| compound | space group | case | theory | result |
|---|---|---|---|---|
| CsRb₃Gd₄Te₈ | R3̄m, no. 166 | - | DFT-PBEsol | elastic Debye temperature 168.3 K |
| C18H10S4 | P-1 | at 2 GPa | PET-OMAD-S+D3(BJ) (machine-learned potential) | volume 10.1 Å³/atom |
| CdRhTe | F4̄3m, no. 216 | - | WC | formation energy -0.21 eV/atom |
| YTiF₆ | Fm3̄m, no. 225 | - | SevenNet-l3i5 (machine-learned potential) | volume 18.3 Å³/atom |
| Rh₂CuAl₄ | R3̄m, no. 166 | - | DFT (r2SCAN) | volume 14.4 Å³/atom |
| ScGe3O6H3 | R3m | at 6 GPa | DFT (r2SCAN) | volume 11.9 Å³/atom |
| BaHSI | P6₃mc, no. 186 | - | hybrid DFT (HSE06) | computed smallest direct gap 5.025 eV |
| LaVSe₄ | I4₁/a, no. 88 | - | revPBE0 | volume 27.5 Å³/atom |